Simulation summary

formula, symmetry, system, theory, ΔH_f [eV atom⁻¹]
Er3S4, Cmmm, -, r2SCAN, -2.38
ErIrP, I41md, -, r2SCAN, -1.36
TbFe₈Al₄ intermetallic, #139, -, r2SCAN, -0.18
InTi₇Si₈O₂₈, #5, -, r2SCAN+U, -3.07
cobalt gallium tin sulfide Co₃GaSnS₂, #166, -, r2SCAN+rVV10, -0.32
Ta8Al16C21, Cm, no spin, r2SCAN, -0.25
Sc₃Te₂S₂, #166, -, r2SCAN+rVV10, -1.75
double perovskite La₂MgGeO₆, -, -, r2SCAN+rVV10, -3.19
Y₅As₂Se, #62, -, r2SCAN+rVV10, -1.32
barium cadmium antimonide BaCdSb₂, #62, -, r2SCAN+rVV10, -0.78
barium magnesium oxide Ba₂MgO₃, #15, -, r2SCAN, -2.81
Zr5Al3N, P63/mcm, -, r2SCAN, -0.80